First-principles data

Compound	Symmetry	Case	Method	Result
CsGaS2-mC16	-	neutral Ga vacancy, 32-atom cell	PBEsol	calculated largest spacing between adjacent energy levels near the Fermi level 1.841 eV; calculated energy gap between occupied and unoccupied states 0.409 eV
Ag2S (silver(I) sulfide)	Cmcm, #63	(100) slab, 4.7 Å film	PBEsol	average nearest-neighbor distance 2.358 Å; slab thickness between the outermost nuclei 3.827 Å; shortest interatomic distance 2.345 Å